Simulation summary

gray selenium (Se) was studied in PBE+D3(BJ), where its energy relative to the P3121 structure equals -0.01 meV/atom. Within PBE+D3(BJ), La₄BiSb₃ (space group Pm3̄m) (uniaxial strain ε = -1.5% along [001]) is found to have an energy relative to the unstrained cell of 3.227 meV/atom and a uniaxial stress, positive in tension of -2.204 GPa. Within HSE06, RuFeS₄ (space group P2/m) ((010) in-plane biaxial strain of +1.5%) is found to have a computed band gap of 1.81 eV. Mg₃CdO₄ (space group C2/m) was studied in PBEsol, where its formation energy equals -2.33 eV/atom. PdNiGe₂ (space group P2₁/m) was studied in PET-OMAD-S (machine-learned potential), where its volume equals 14.5 Å³/atom. As measured, unstrained SiC (4H, P63mc) has an electron mass of 0.36 m_e (conductivity). Within RPBE, 4H-SiC ((0001) in-plane biaxial strain of +1.5%) is found to have an electron effective mass of 0.35 m_e. An ultrathin sheet of HSnPO₃ was studied in HSE06@PBE, where its electron affinity equals 1.64 eV. Within PBEsol, MgHgF₃ (space group Pm3̄m) is found to have a volume of 12.7 Å³/atom. Within SevenNet-l3i5 (machine-learned potential), Ge₃Sn (space group P3̄m1) ((0001) in-plane biaxial strain of -1.6%) is found to have a lowest optical phonon at the zone centre (negative if imaginary) of 33.15 cm⁻¹. Within SevenNet-l3i5 (machine-learned potential), Ca₅Zn₂O₇ (space group C2/m) is found to have a volume of 13.0 Å³/atom. Within GFN1-xTB (tight binding), Ga₄AlN₅ (space group R3m) is found to have a shear modulus (Hill average) of 53.81 GPa, a Young's modulus (Hill average) of 136.4 GPa, an elastic constant C11 of 178.8 GPa, an elastic constant C12 of 62.26 GPa, an elastic constant C13 of 51.80 GPa and an elastic constant C33 of 189.5 GPa. Within PET-OMat-S (machine-learned potential), MoSeO₄ (space group Cmmm) (remark: not the ground state; without LO-TO splitting) is found to have a highest zone-center phonon of 643 cm-1.